First-principles data

r2SCAN run on monoclinic CsGdN₄H₈ (space group Cc) finished: electrons per atom (filled shells, N 2p) = 4.4, band centre from the valence band top (filled shells, N 2p) = -2.64 eV, electrons per atom (filled shells, H 1s) = 0.4, band centre from the valence band top (filled shells, H 1s) = -5.57 eV
r2SCAN run on La2RhPtSi4 (space group Amm2) finished: electrons per atom (filled shells, La 5d) = 2.3, band centre from the Fermi level (filled shells, La 5d) = -2.79 eV, electrons per atom (filled shells, La 4f) = 0.2, band centre from the Fermi level (filled shells, La 4f) = -2.19 eV, electrons per atom (filled shells, Rh 4d) = 8.4, band centre from the Fermi level (filled shells, Rh 4d) = -3.20 eV
r2SCAN run on tetragonal GaPt₅Mg (space group P4/mmm) finished: electrons per atom (filled shells, Pt 5d) = 9.1, band centre from the Fermi level (filled shells, Pt 5d) = -2.99 eV, electrons per atom (filled shells, Ga 4s) = 1.2, band centre from the Fermi level (filled shells, Ga 4s) = -7.25 eV, electrons per atom (filled shells, Ga 4p) = 2.3, band centre from the Fermi level (filled shells, Ga 4p) = -3.83 eV
r2SCAN+U run on orthorhombic CoY₂BaO₅ (space group Pnma) finished: electrons per atom (filled shells, O 2p) = 5.1, band centre from the valence band top (filled shells, O 2p) = -2.49 eV
r2SCAN run on V5Mo4Mn (space group P4/mmm) finished: electrons per atom (filled shells, V 3d) = 3.9, band centre from the Fermi level (filled shells, V 3d) = -1.67 eV, electrons per atom (filled shells, Mo 4d) = 5.4, band centre from the Fermi level (filled shells, Mo 4d) = -2.19 eV, electrons per atom (filled shells, Mn 3d) = 5.7, band centre from the Fermi level (filled shells, Mn 3d) = -2.36 eV
r2SCAN+U run on triclinic Mg₂CuTeO₆ (space group P1) finished: electrons per atom (filled shells, Cu 3d) = 9.2, band centre from the valence band top (filled shells, Cu 3d) = -3.14 eV, electrons per atom (filled shells, Te 5s) = 0.7, band centre from the valence band top (filled shells, Te 5s) = -9.48 eV, electrons per atom (filled shells, Te 5p) = 1.2, band centre from the valence band top (filled shells, Te 5p) = -5.46 eV
r2SCAN run on hexagonal Ni₁₃Y₃B₂ (space group P6/mmm) finished: electrons per atom (filled shells, Y 4d) = 2.2, band centre from the Fermi level (filled shells, Y 4d) = -2.90 eV, electrons per atom (filled shells, Ni 3d) = 8.8, band centre from the Fermi level (filled shells, Ni 3d) = -2.07 eV, electrons per atom (filled shells, B 2p) = 2.7, band centre from the Fermi level (filled shells, B 2p) = -4.47 eV
r2SCAN+U run on FeV2O6 (space group P21/c) finished: electrons per atom (filled shells, Fe 3d) = 5.6, band centre from the valence band top (filled shells, Fe 3d) = -6.68 eV, electrons per atom (filled shells, V 3d) = 2.9, band centre from the valence band top (filled shells, V 3d) = -4.18 eV, electrons per atom (filled shells, O 2p) = 4.9, band centre from the valence band top (filled shells, O 2p) = -3.86 eV
r2SCAN run on tetragonal Ni₁₅Fe₄Ge (space group P4/mmm) finished: electrons per atom (filled shells, Fe 3d) = 6.6, band centre from the Fermi level (filled shells, Fe 3d) = -3.84 eV, electrons per atom (filled shells, Ni 3d) = 8.8, band centre from the Fermi level (filled shells, Ni 3d) = -2.44 eV, electrons per atom (filled shells, Ge 4s) = 1.5, band centre from the Fermi level (filled shells, Ge 4s) = -9.95 eV
r2SCAN run on monoclinic Ru₂MgLa₂ (space group C2/c) finished: electrons per atom (filled shells, La 5d) = 2.3, band centre from the Fermi level (filled shells, La 5d) = -2.10 eV, electrons per atom (filled shells, La 4f) = 0.3, band centre from the Fermi level (filled shells, La 4f) = -1.58 eV, electrons per atom (filled shells, Ru 4d) = 7.5, band centre from the Fermi level (filled shells, Ru 4d) = -1.91 eV
r2SCAN+rVV10 run on monoclinic C₂₃H₃₈N₂O (space group C2) finished: electrons per atom (filled shells, N 2p) = 3.4, band centre from the valence band top (filled shells, N 2p) = -4.73 eV
r2SCAN+rVV10 run on Ba6RhAs2I3 (space group C2/m) finished: electrons per atom (filled shells, As 4p) = 5.0, band centre from the valence band top (filled shells, As 4p) = -0.34 eV, electrons per atom (filled shells, I 5p) = 5.7, band centre from the valence band top (filled shells, I 5p) = -3.40 eV